Calculated properties

RPBE run on diffusion of Ge along the Ir(111)–α-quartz SiO2(0001) coincidence boundary, SiO2 being O-terminated, 13:4 supercell match, relative rotation 13.9°, with the strain (-0.4% and -0.4%) applied to SiO2 (remark: the same calculation in r2SCAN missed its lab check; an idealized interface; metastable, as the host can rebuild around the defect) finished: migration barrier of the Ge interstitial or interstitialcy (along [-101]) = 1.52 eV, migration barrier of the Ge interstitial or interstitialcy (along [1-21]) = 1.52 eV